DFT-PBE predicts that Sc<sub>2</sub>AlN<sub>3</sub> (space group Immm) has an E<sub>f</sub> of -1.58 eV atom⁻¹.
MACE-MPA-0 (machine-learned potential) predicts that ordered GeZr<sub>0.5</sub>Ti<sub>0.5</sub>O<sub>4</sub> (space group P2/m) has an E<sub>f</sub> of -2.51 eV atom⁻¹.
DFT-PBEsol predicts that a (110) film of ZnNi (about 8 Å thick) has an electronic density of states near the Fermi level (within about 0.2 eV) of 0.488 states/eV per atom.
PET-MAD-S 1.6 (machine-learned potential) predicts that ordered Si<sub>0.375</sub>Ge<sub>0.625</sub> (space group P-43m) has a transverse acoustic velocity v<sub>T</sub> in polycrystalline form of 3.245 km s⁻¹ and an elastic-constant Debye temperature T<sub>D</sub> of 384.3 K.